With GLLB-SC, we obtain for ordered Ga$_{1.5}$Al$_{0.5}$O$_{3}$ [Cm] a m$_{e}$* of 0.33 m₀.
With GGA-PBEsol, we obtain for Sc4AlBN6 [P3m1] a crystallographic density D$_{x}$ of 3.406 g/cm3, a mean nearest-neighbour distance of 1.912 Å, a unit-cell parameter a of 3.353 Å, a c lattice constant of 15.11 Å and an average distance from the Sc site to its 4 nearest neighbors of 2.061 Å.
Calculations on ordered In$_{0.4}$Ga$_{0.6}$As [C2] with vdW-DF yield a cell volume per atom of 28 Å^3/atom.
Calculations on ordered GaSb$_{0.5}$PAs$_{0.5}$ [Imm2] with HSE03 yield a calculated band gap of 0.0 eV.
With GGA-PBE, we obtain for Cd$_{2}$Co$_{3}$O$_{5}$ [I$\bar{4}$m2] (remark: doubtful: it includes the strain energy of another functional's geometry) an enthalpy of formation of -0.7 eV per atom.
With GGA-PBEsol, we obtain for ordered Ge$_{0.4}$Si$_{0.6}$ [C2/m] a calculated min. direct gap of 0.715 eV.
With GFN1-xTB (tight binding), we obtain for AlB$_{5}$N$_{6}$ [Cm] (ε$_{biax}$ = +1.6% in the (001) plane) a strain energy of 7.718 meV atom⁻¹ and a mean in-plane stress σ$_{∥}$ (positive = tensile) of 11.08 GPa.
With GGA-PBE, we obtain for Ir$_{3}$Ni$_{5}$Ge$_{2}$Si$_{6}$ [Pm] (ε$_{biax}$ = -2% in the (001) plane) a cell volume per atom of 13 Å^3/atom.
Calculations on NiGa$_{2}$Te$_{4}$ [P$\bar{4}$2m] with PET-OMat-S (machine-learned potential) yield an enthalpy of formation of -0.2 eV per atom.
With GGA-PBEsol, we obtain for Al$_{3}$PAs$_{2}$ [Imm2] (under 1.5 GPa) a frequency of the lowest Γ-point optical mode (negative values denote imaginary frequencies) of 89.54 cm⁻¹.
Calculations on CaScNH$_{2}$ [P$\bar{6}$m2] with rev-vdW-DF2 yield a cell volume per atom of 19 Å^3/atom.
Calculations on InSb$_{3}$S$_{6}$ [R3m] with PET-OMAD-S+D3(BJ) (machine-learned potential) yield a cell volume per atom of 22 Å^3/atom.
Calculations on La$_{4}$AgHgCu$_{2}$Sb$_{8}$ [I$\bar{4}$2m] (-2% strain applied along the [001] axis) with GGA-PBE yield a unit-cell parameter a of 6.326 Å, a c lattice constant of 20.90 Å, a crystallographic density D$_{x}$ of 7.803 g/cm3, a mean nearest-neighbour distance of 3.028 Å, a shortest Cu–neighbor distance in the first coordination shell of 2.845 Å and a maximum first-shell bond length around copper of 3.502 Å.
With GGA-PBEsol, we obtain for Cu$_{6}$SeS$_{5}$ [Cm] (ε$_{biax}$ = -1.6% in the (010) plane) a cell volume per atom of 16 Å^3/atom.
Calculations on ordered Ge$_{0.875}$Si$_{0.125}$ [P3m1] (ε$_{biax}$ = +2% in the (0001) plane) with GGA-PBEsol yield a frequency of the lowest Γ-point optical mode (negative values denote imaginary frequencies) of 49.03 cm⁻¹.
Calculations on inverse trirutile Mn$_{2}$TeO$_{6}$ [P4$_{2}$/mnm] (-3% strain applied along the [110] axis) with MACE-MPA-0 (machine-learned potential) yield a cell volume per atom of 11 Å^3/atom.
Calculations on PtPd$_{2}$NiSi$_{4}$ [Pm] (ε$_{biax}$ = +3% in the (001) plane) with GGA-PBEsol yield a maximum first-shell bond length around nickel of 2.549 Å and an ε$_{⊥}$ (normal to the (001) plane) of -2.906 %.
Calculations on GeSiCSn [P3m1] with r²SCAN (remark: doubtful: it includes the strain energy of another functional's geometry) yield an enthalpy of formation of 0.5 eV per atom.
With GFN1-xTB (tight binding), we obtain for PbSi$_{5}$C$_{2}$Ge$_{4}$ [Pm] a calculated band gap of 0.0 eV.
Calculations on HfNbO4 [P4/mmm] with MACE-MPA-0 (machine-learned potential) yield a K$_{0}$ of 273 GPa.
With GGA-PBEsol, we obtain for Cu₂O₈SSe [Amm2, no. 38] ((001) biaxial strain, ε_∥ = -3%, ε_⊥ = 0) a mean nearest-neighbour distance of 1.636 Å, a shortest Se–neighbor distance in the first coordination shell of 1.649 Å and a maximum first-shell bond length around selenium of 1.689 Å.
Calculations on In$_{4}$GaN$_{2}$As$_{3}$ [R3m] with GGA-PBE yield an electronic density of states near the Fermi level (within about 0.2 eV) of 0.125 states/eV per atom.
With GGA-PBE, we obtain for Ag$_{4}$AuCuSn$_{2}$ [Amm2] (in the Ni$_{4}$AuCuSn$_{2}$ lattice) a calculated band gap of 0.0 eV.
Calculations on ordered Sn$_{0.3}$Si$_{0.7}$ [I$\bar{4}$m2] (+0.75% strain applied along the [001] axis) with GGA-PBEsol yield an electronic density of states near the Fermi level (within about 0.2 eV) of 0.154 states/eV per atom, a strain energy of 0.355 meV atom⁻¹ and a tension-positive uniaxial stress of 0.627 GPa.
With PBE+D3(BJ), we obtain for InOBr [Pmmn] a total (electronic + ionic) dielectric constant of 8.
Calculations on ordered In$_{0.5}$Ga$_{0.5}$Sb$_{0.5}$As$_{0.5}$ [R3m] with GGA-PBE yield an electronic density of states near the Fermi level (within about 0.2 eV) of 0.069 states/eV per atom.
Calculations on IrCu$_{3}$Al$_{8}$ [C2] with SevenNet-0 (machine-learned potential) yield a cell volume per atom of 15 Å^3/atom.
With GGA-PBE, we obtain for ordered In$_{0.75}$Ga$_{0.25}$N [P3m1] (+0.8% strain applied along the [0001] axis) a unit-cell parameter a of 3.486 Å, a c lattice constant of 11.46 Å, a crystallographic density D$_{x}$ of 6.473 g/cm3, a mean nearest-neighbour distance of 2.101 Å, a shortest N–neighbor distance in the first coordination shell of 1.958 Å and a maximum first-shell bond length around nitrogen of 2.212 Å.
Calculations on a 2D sheet of TaWS$_{2}$Se$_{2}$ (biaxial strain ε$_{∥}$ = +1.5%) with GGA-PBEsol yield an electronic density of states near the Fermi level (within about 0.2 eV) of 0.452 states/eV per atom, a strain energy of 6.316 meV atom⁻¹ and a mean in-plane stress (σ$_{xx}$ + σ$_{yy}$)/2 (negative in compression) of 2.222 N/m.
With PBE+D3(BJ), we obtain for Sb2SSeTe [R3m] (+0.75% biaxial strain in the (0001) plane) a hole eff. mass (directional harmonic avg.) of 0.191 m₀, a strain energy of 0.813 meV atom⁻¹ and a mean in-plane stress σ$_{∥}$ (positive = tensile) of 0.657 GPa.
With PBE+D3(BJ), we obtain for NbSnS$_{4}$ [P2/m] an electronic density of states near the Fermi level (within about 0.2 eV) of 0.444 states/eV per atom.
With RPBE+U, we obtain for delafossite CuTaN$_{2}$ [R$\bar{3}$m] (ε$_{biax}$ = -1.6% in the (10$\bar{1}$0) plane) (remark: doubtful) a m$_{e}$* of 0.41 m₀.